According to PBEsol ΔSCF on r2SCAN+rVV10 geometries, an F atom (bonded to W; accepting an H bond from O; one of 4 alike) of intact adsorbed WOF4 on SiO2(101) (α-cristobalite, single SiOH: 4.9 nm⁻²) (surface coverage 0.61 nm⁻²) (remark: its lab check passed, but had no case like this) has a F 1s binding energy (referenced to the vacuum level of the adsorbate-free surface, calibrated to one measured line) of 691.88 eV.